| Formula | Symmetry | Theory | Result |
|---|---|---|---|
| Hf2ZnGe | #11 | DFT-r2SCAN | Hf 5d PDOS at EF (states/eV/Hf atom) 0.83; Zn 3d PDOS at EF (states/eV/Zn atom) 0.026; Ge 4s PDOS at EF (states/eV/Ge atom) 0.009; Ge 4p PDOS at EF (states/eV/Ge atom) 0.079 |
| LuPdZn | P-62m | DFT-r2SCAN | Lu 5d PDOS at EF (states/eV/Lu atom) 1.12; Lu 4f PDOS at EF (states/eV/Lu atom) 0.003; Pd 4d PDOS at EF (states/eV/Pd atom) 0.15; Zn 3d PDOS at EF (states/eV/Zn atom) 0.008 |
| Ba4Hg3Tl | #139 | DFT-r2SCAN | Ba 5d PDOS at EF (states/eV/Ba atom) 0.73; Hg 5d PDOS at EF (states/eV/Hg atom) 0.013; Tl 6s PDOS at EF (states/eV/Tl atom) 0.040; Tl 6p PDOS at EF (states/eV/Tl atom) 1.17 |
| Ca3Pt2As4 | #12 | DFT-r2SCAN | Ca 3d PDOS at EF (states/eV/Ca atom) 0.20; Pt 5d PDOS at EF (states/eV/Pt atom) 0.32; As 4s PDOS at EF (states/eV/As atom) 0.016; As 4p PDOS at EF (states/eV/As atom) 0.37 |
| Ta2InC | #194 | DFT-r2SCAN | Ta 5d PDOS at EF (states/eV/Ta atom) 0.68; In 5s PDOS at EF (states/eV/In atom) 0.005; In 5p PDOS at EF (states/eV/In atom) 0.12; C 2p PDOS at EF (states/eV/C atom) 0.062 |
| L21 Pd2TiSn | - | DFT-r2SCAN | Pd 4d PDOS at EF (states/eV/Pd atom) 0.26; Ti 3d PDOS at EF (states/eV/Ti atom) 1.35; Sn 5s PDOS at EF (states/eV/Sn atom) 0.022; Sn 5p PDOS at EF (states/eV/Sn atom) 0.24 |
| EuNiGe3 | #107 | DFT-r2SCAN | Eu 5d PDOS at EF (states/eV/Eu atom) 0.20; Eu 4f PDOS at EF (states/eV/Eu atom) 0.64; Ni 3d PDOS at EF (states/eV/Ni atom) 0.32; Ge 4s PDOS at EF (states/eV/Ge atom) 0.049; Ge 4p PDOS at EF (states/eV/Ge atom) 0.24 |
| Ta6Si5 | #72 | DFT-r2SCAN | Ta 5d PDOS at EF (states/eV/Ta atom) 0.66; Si 3p PDOS at EF (states/eV/Si atom) 0.099 |